DFT results

Compound, Symmetry, Case, Method, vt (polycrystal) [km/s], Debye temperature from elastic constants [K]
CrCdO6I, P-31c, -, PET-OMat-S (machine-learned potential), 2.923, 416.8
Lu3In3Se2S4, "P1, no. 1", -, PBEsol, 1.719, 195.5
Ti3RuCoCu, I4/mmm, I4/mmm order with 100% unlike pairs, MACE-MPA-0 (machine-learned potential), 2.511, 347.4
MoCo7, "P-6m2, no. 187", -, PBEsol, 3.617, 544.3